DFT results

1. Sc2AsSe (space group R3m): r2SCAN meta-GGA stiffness coefficient c11 153 GPa, stiffness coefficient c12 46.8 GPa, stiffness coefficient c13 50.4 GPa, stiffness coefficient c33 180 GPa, stiffness coefficient c44 54.3 GPa, stiffness coefficient c14 -9.9 GPa
2. Rb2Gd4Ag4S9 (space group C2/m): r2SCAN meta-GGA E above hull 10 meV per atom, cohesive energy 4.49 eV per atom, D_calc 5.45 g cm⁻³